compound & space group & system & functional & remark & electron effective mass m* [m_e] \\
\hline
rhombohedral ordered PbHf0.5Ti0.5O3 & R3m & - & PBE & - & 1.34 \\
YInAlN3 & Amm2 & - & LAK & - & 0.14 \\
orthorhombic CsNbWO6 & Imma & (100)-plane biaxial strain: +4.5% & PBEsol & doubtful & 0.85 \\
rhombohedral ordered Sc0.5In0.5N & R-3m & - & LDA & - & 0.70 \\
monoclinic Li5SbO5 & C2/m & - & PBE & - & 0.55 \\
rhombohedral ordered InGa0.5Al0.5O3 & R3 & (0001)-plane biaxial strain: +3% & RPBE & - & 0.18 \\
tetragonal Ga2AlPAs2 & I-4m2 & - & PBE & - & 0.07 \\
hexagonal CsBa2AsBr2 & P-6m2 & - & r2SCAN & - & 0.35 \\